Compound & Space group & System & Functional & Remark & Result \\
\hline
ZrB2 & P6/mmm & Mg_{i} diffusion & RPBE on r2SCAN geometries & not checked against measurements; may not be converged with the cell's size & formation energy of the highest transition state for Mg migration, referenced to bulk Mg 12.49 eV \\
AlN & - & Ti substituting for Al next to Hf substituting for Al, charge 0, spin 1, about C1 symmetry, nucleus: Al with 4 N at 1.85 to 1.90 Å, 3.15 Å from the atom with the most spin & hybrid DFT (HSE06) & the isotropic part lacks core polarization & principal ²⁷Al hyperfine coupling of smallest magnitude 18.5 MHz; intermediate-magnitude principal value of the ²⁷Al hyperfine tensor 18.8 MHz; largest-magnitude principal component of A(²⁷Al) 22.2 MHz \\